* clean Y2O3(111) (bixbyite, space group Ia-3), surface Y atom (bonded to 5 O, and to C of the adsorbate; 0.9 Å below the adsorbate-free surface's top heavy atom) beside reacted SiMe3Cl (split into C3H9Si (on O and Y) and Cl (on Y)), adsorbed at a surface density of 0.52 × 10¹⁴ per cm²: PBEsol ΔSCF on r2SCAN+rVV10 geometries (remark: its lab check passed, but had no case like this; other products may be lower; less sure for a transition metal in a compound) Y 3d5/2 core-level shift with respect to the substrate line 0.36 eV